DFT results

orthorhombic ordered Ta₀.₅Nb₁.₅Mn (space group No. 42)
functional: PBEsol
energy of mixing from Nb2Mn and Ta2Mn in the I4/mcm structure: 0.087 meV/atom
Poisson's ratio (Hill average): 0.416
longitudinal speed of sound in a polycrystal: 4.912 km/s
transverse speed of sound in a polycrystal: 1.861 km/s
elastic Debye temperature: 252.0 K